[LDA] NbSnS2Se2 (space group P-3m1), +2.4% biaxial strain in the (0001) plane: volume = 21.6 Å³ per atom
[MACE-MPA-0 (machine-learned potential)] hexagonal AlInTi4 (space group P-6m2, hexagonal): volume = 17.6 Å³ per atom
[r2SCAN+rVV10+SOC] Rb2AgTlI4 (space group P2/m): volume = 41.0 Å³ per atom
[PET-OMAD-S (machine-learned potential)] orthorhombic Lu2B3C (space group Imm2, orthorhombic): volume = 10.3 Å³ per atom